When NbGaP in P-62m is calculated with SCAN, the electronic DOS in a window of about ±0.2 eV centered on the Fermi energy is 0.458 states/eV per atom. When trigonal HfSiC₂ in P3m1, trigonal is calculated with PBE, the ΔEf is -0.1 eV atom⁻¹. When tetragonal Ba₂TiTaO₆ in P4/mmm, tetragonal is calculated with PBEsol, the electronic DOS in a window of about ±0.2 eV centered on the Fermi energy is 0.229 states/eV per atom. We ran r2SCAN on gamma-TiCu in P4/nmm (-0.75% uniaxial strain along [110]) and found that its electronic DOS in a window of about ±0.2 eV centered on the Fermi energy is 0.583 states/eV per atom, its Fermi-surface average of vF is 3.941 10⁵ m/s, its E_strained − E_unstrained is 0.553 meV per atom and its uniaxial stress (+ tensile, − compressive) is -1.306 GPa. We ran PBE on monoclinic B₄N₃P in Cm, monoclinic ((001)-plane biaxial strain: +1.5%, cell clamped out of plane) and found that its effective mass of electrons is 0.44 m₀. When CdHg2S3 in Cm is calculated with HSE06, the computed band gap is 1.0 eV. When monoclinic Mo₄SSe₆Te in Pm, monoclinic is calculated with LDA (remark: doubtful), the effective mass of electrons is 0.79 m₀. We ran PET-MAD-S 1.6 (machine-learned potential) on Li8HfO6 in R-3 (at 3 GPa) and found that its cell volume per atom is 9 Å³ per atom. We ran LDA on monoclinic CoAl in Cm, monoclinic (biaxially strained by +2% in the (010) plane) and found that its computed band gap is 0.0 eV. When unstrained CoAl (Pm-3m) is measured, the band gap is 0 eV (metallic, no gap). When rhombohedral Al₂TeSe in R3m, rhombohedral is calculated with PET-OMat-S+D3(BJ) (machine-learned potential), the ΔEf is -0.4 eV atom⁻¹. We ran HSE06 on RbCuTiN2 in P-4m2 and found that its computed Eg^dir is 2.253 eV. We ran rev-vdW-DF2 on tetragonal YSc₂N₃ in I4/mmm, tetragonal (biaxially strained by +1.6% in the (001) plane) and found that its E_strained − E_unstrained is 7.472 meV per atom and its average in-plane normal stress (+ tensile, − compressive) is 5.833 GPa.